Computed values

According to HSE06-D3(BJ)//r²SCAN+rVV10, the reaction B(CH3)3(g) → B(CH3)2* + CH3* (dissociative adsorption) at two bonded surface atoms (bare C and bare C) on otherwise H-terminated diamond (110) surface (in-plane supercell area 1.07 nm²) (remark: r2SCAN+rVV10 missed its lab check on barriers; a higher saddle may lie on the way) has a forward reaction barrier from the adsorbed state of 1.24 eV, a saddle-point energy relative to the separated reactants of 0.80 eV, a reverse barrier of 1.70 eV and an overall energy barrier (largest rise from any state to a later one) of 1.24 eV. According to ωB97M-V/C-PCM//B3LYP-D4, the Si-N bond-breaking reaction in wet etching of silicon nitride by aqueous H$_3$PO$_4$ plus H$_3$O⁺ (cluster model Si(NHSiH$_3$)$_2$(OH)-NHSiH$_3$) (3 additional explicit water molecules, 1 M preassociated etchant, associative pathway) (remark: this method missed its lab check; the change with temperature is unreliable; ωB97M-V's Si-N barriers are far below those from measured etch rates) has a common logarithm of the transition-state theory (TST) rate per bond per second with 1 molar pre-associated etchant at 80 °C of 2.3 and a common logarithm of the transition-state theory (TST) rate per bond per second with 1 molar pre-associated etchant at 160 °C of 2.3. At the PBEsol on HSE06 geometries level, a Mg–H defect pair (Mg$_{Ga}$–H$_{i}$) in 3C-GaP (charge -1, spin 1/2, about Cs symmetry, nucleus: Mg with 1 H at 2.13 Å and 4 P at 2.44 to 2.49 Å, part of the defect, 3.92 Å from the atom with the most spin) (remark: this charge is never the stable one; the isotropic part lacks core polarization) shows a ²⁵Mg Fermi contact term a$_{iso}$ of -6.14 MHz and an anisotropic ²⁵Mg hyperfine coupling constant b (A∥ = a + 2b) of -0.36 MHz. At the PBEsol (partly with r²SCAN force constants) + T-matrix and Boltzmann transport level, interstitial Fe in AlSb (F-43m) (charge +1, 3 unpaired electrons, no free-carrier scattering, 1e20 defects/cm³) (remark: the same calculation in r2SCAN missed its lab check on dopants that give free carriers; the defect's scattering is probably a little low; leaves out scattering by the defect's spin or reorientation; sensitive to a small gap between the defect's levels) shows a lattice thermal conductivity at 300 K with defect scattering from force-constant changes only (defect mass neglected) of 26.1 W m-1 K-1.